Crystal & Space group & Theory & Result \\
\hline
TaPt5 & C2/m & DFT (r2SCAN) & stiffness matrix element C44 144 GPa; stiffness matrix element C55 88.5 GPa; stiffness matrix element C66 119 GPa; stiffness matrix element C15 11.2 GPa; stiffness matrix element C25 0.4 GPa; stiffness matrix element C35 -21.7 GPa \\
Rb2CdSnTe4 & I-42m & r2SCAN+rVV10 & stiffness matrix element C11 34.1 GPa; stiffness matrix element C12 12.1 GPa; stiffness matrix element C13 10.2 GPa; stiffness matrix element C33 51.1 GPa; stiffness matrix element C44 11.5 GPa; stiffness matrix element C66 10.8 GPa \\